Simulation summary

EAM (force field) gives CoFeNiPt (R3m) (remark: doubtful: the cell and its end members may not have kept one structure) a ΔH_mix relative to FeCo2Ni (R3m) and FePt2Ni (R3m) of -52.09 meV/atom. PBEsol gives P substituting for S in a sheet of WSSe (1 in 12) (remark: doubtful) a work function Φ of 5.51 eV.